Computed values

## intermetallic HfPdAu$_{2}$ (Pmmn)
r2SCAN results
modulus of elasticity in shear: 54 GPa
Young's modulus: 146 GPa

## Hf$_{2}$Nb$_{2}$C$_{3}$ (hafnium niobium carbide) (C2/m)
r2SCAN results
modulus of elasticity in shear: 146 GPa
Young's modulus: 359 GPa

## intermetallic Ni$_{3}$Cu$_{7}$ (C2/m)
r2SCAN+rVV10 results
modulus of elasticity in shear: 69 GPa
Young's modulus: 184 GPa

## FeSiO3 (C2/c)
r2SCAN+U results
modulus of elasticity in shear: 40 GPa
Young's modulus: 103 GPa
expt.: FeSiO3 (ferrosilite, Pbca): shear modulus = 52 GPa (298 K, Voigt-Reuss-Hill average)

## Cu$_{8}$Hg$_{3}$IrSi$_{4}$Te$_{8}$Se$_{8}$ (C2)
r2SCAN+rVV10 results
modulus of elasticity in shear: 23 GPa
Young's modulus: 62 GPa

## LiRu$_{15}$B$_{24}$ (lithium ruthenium boride) (P3m1)
r2SCAN results
modulus of elasticity in shear: 176 GPa
Young's modulus: 440 GPa

## Zr$_{5}$NiSb$_{3}$ (zirconium nickel antimonide) (P6$_{3}$/mcm)
r2SCAN results
modulus of elasticity in shear: 69 GPa
Young's modulus: 174 GPa

## OsPdSb$_{6}$ (osmium palladium antimonide) (C2/m)
r2SCAN results
modulus of elasticity in shear: 56 GPa
Young's modulus: 141 GPa

## Ag$_{2}$CuPSe$_{4}$ (I$\bar{4}$2m)
r2SCAN+rVV10 results
modulus of elasticity in shear: 15 GPa
Young's modulus: 42 GPa

## K$_{2}$CrO$_{3}$ (potassium chromium oxide) (Cmc2$_{1}$)
r2SCAN results
modulus of elasticity in shear: 15 GPa
Young's modulus: 41 GPa

## Sc$_{3}$SeS$_{3}$ (I4$_{1}$32)
r2SCAN+rVV10 results
modulus of elasticity in shear: 46 GPa
Young's modulus: 113 GPa

## Hf3TiC4 (R-3m)
r2SCAN results
modulus of elasticity in shear: 190 GPa
Young's modulus: 454 GPa

## LaY$_{3}$S$_{6}$ (lanthanum yttrium sulfide) (P2$_{1}$/m)
r2SCAN results
modulus of elasticity in shear: 35 GPa
Young's modulus: 91 GPa

## MoCuGe$_{24}$Si$_{32}$P$_{6}$ (P1)
r2SCAN results
modulus of elasticity in shear: 56 GPa
Young's modulus: 138 GPa

## Cs3Bi7Se12 (Cm)
r2SCAN+rVV10 results
modulus of elasticity in shear: 18 GPa
Young's modulus: 45 GPa

## Eu$_{2}$CoAl$_{4}$Si$_{2}$ (europium cobalt aluminum silicide) (I4/mmm)
r2SCAN results
modulus of elasticity in shear: 52 GPa
Young's modulus: 126 GPa